Pd7Sc3 (No. 2), Zn-for-Pd substitution (Zn_Pd) (site 4 of 4), 1/21 substitution | DFT (PBEsol) | density of states within about 0.4 eV of the Fermi level 0.311 states/eV per atom
PtNiAl3 (No. 156) | HSE12 | density of states within about 0.4 eV of the Fermi level 0.172 states/eV per atom | energy of mixing from Al3Ni2 and Al3Pt2 in the P-3m1 structure 11.18 meV/atom
Cu2Au10Ca (No. 2), neutral Au-on-Cu antisite (Au_Cu), calculated in a cell of 26 atoms | r2SCAN meta-GGA | density of states within about 0.4 eV of the Fermi level 0.258 states/eV per atom
In2Ni3PdZr2 (No. 115), Y-for-Zr substitution (Y_Zr), 1/8 substitution | r2SCAN+rVV10 | density of states within about 0.4 eV of the Fermi level 0.654 states/eV per atom
A15 AuTa3 | r2SCAN+SOC | density of states within about 0.4 eV of the Fermi level 1.030 states/eV per atom
AlRu4Ta3 (No. 123), Ge-for-Al substitution (Ge_Al), 1/4 substitution | HISS | density of states within about 0.4 eV of the Fermi level 0.305 states/eV per atom
Ga6PdNi3Ca (No. 38) | DFT (PBEsol) | density of states within about 0.4 eV of the Fermi level 0.392 states/eV per atom | highest zone-centre vibration of the computed cell 239.7 cm⁻¹ | energy of mixing from CaPd4Ga6 and CaNi4Ga6 in the P-6m2 structure -1.739 meV/atom
ZnCu6 (No. 148), Li-for-Zn substitution (Li_Zn), 1/4 substitution | DFT (PBEsol) | density of states within about 0.4 eV of the Fermi level 0.303 states/eV per atom
Bi2SnPd6 (No. 8), Al-for-Sn substitution (Al_Sn), 1/4 substitution | DFT (PBEsol) | density of states within about 0.4 eV of the Fermi level 0.416 states/eV per atom
V3B2 (No. 127), Ag-for-vanadium substitution (Ag_V) (6-fold site), 1/18 substitution | rVV10 | density of states within about 0.4 eV of the Fermi level 0.462 states/eV per atom
Zn5NiSc6 (No. 65), neutral Sc monovacancy (V_Sc) (next to 1 Ni, 6 Sc and 7 Zn), calculated in a cell of 36 atoms | r2SCAN+rVV10 | density of states within about 0.4 eV of the Fermi level 0.686 states/eV per atom
AlRuTi4N2 (No. 187), Sn-for-Ru substitution (Sn_Ru), 1/4 substitution | HSE03 | density of states within about 0.4 eV of the Fermi level 0.397 states/eV per atom